Zn3SnSe5 (zinc tin selenide) (space group No. 156) was studied in r²SCAN+rVV10, where its volume equals 23.7 Å³/atom. Within r2SCAN meta-GGA, MgBeAl2O4F2 (space group No. 62) is found to have a formation energy of -3.37 eV/atom. Within r2SCAN meta-GGA, the (10-10) face of Cs3(TeO3)Cl (space group No. 156) is found to have a surface energy of 0.07 J/m2. Within r²SCAN+U, the (10-14) face of Ni2ScRuO6 (nickel scandium ruthenium oxide) (space group No. 146) (remark: may be polar) is found to have a surface energy of 1.51 J/m2. Within r²SCAN+U, Mg7NiMn6O14 (space group P4mm) is found to have a volume of 10.1 Å³/atom. The (10-10) surface of TcRu3 (space group P63/mmc) was studied in r2SCAN meta-GGA, where its work function equals 4.67 eV. Within r2SCAN meta-GGA, VAs (vanadium arsenide) (space group No. 63) is found to have a shear modulus of 79 GPa and a Young's modulus of 191 GPa. V7WO16 (vanadium tungsten oxide) (space group No. 8) was studied in r²SCAN+U, where its bulk modulus equals 223 GPa. Ti3NbAs5 (titanium niobium arsenide) (space group No. 9) was studied in r²SCAN+rVV10, where its net magnetic moment equals 0.00 μB/atom. Ba2Sr2BeO5 (space group P212121) was studied in r²SCAN+rVV10, where its formation energy equals -2.90 eV/atom. Cu9Co8Se16 (copper cobalt selenide) (space group No. 121) was studied in DFT (PBEsol), where its volume equals 18.6 Å³/atom. Within r²SCAN+rVV10, CoNb4SiTe4 (space group No. 72) is found to have a bulk modulus of 42 GPa.